Computed values

Calculations on GaNb3O9 (space group Pmc21) with r²SCAN shifted to the HSE06 gap yield a long-wavelength limit of the optical refractive index n∞ of 2.21, an ε∞ of 4.90, an index of refraction at 589 nm of 2.28, a Δn (long-wavelength limit) of 0.100, a birefringence at 589 nm of 0.117 and an Abbe number of 23.